Simulation summary

| Compound | Symmetry | Theory | Reflectivity at 450 nm [%] | Reflectivity at 550 nm [%] | Reflectivity at 633 nm [%] | Reflectivity at 650 nm [%] |
|---|---|---|---|---|---|---|
| Au1 Ba3 Pt1 | C2/m | r2SCAN | 27 | 38 | 43 | 45 |
| ordered BaAg2Sn1.5Ge0.5 | P-4m2 | r2SCAN | 42 | 43 | 56 | 59 |
| B1 Nb1 V1 | I4/mmm | r2SCAN | 51 | 56 | 56 | 56 |
| Al3 Ga2 Zr1 | C2/c | r2SCAN | 63 | 62 | 61 | 62 |
| La2Al7 | P-3m1 | r2SCAN | 63 | 66 | 64 | 64 |
| Ag1 Bi1 Pd1 Pt1 | F-43m | r2SCAN | 51 | 50 | 43 | 42 |
| Ba2RhSb | Amm2 | r2SCAN+rVV10 | 37 | 44 | 48 | 50 |
| Al2 Ba1 La3 | Pmc2_1 | r2SCAN | 61 | 61 | 59 | 59 |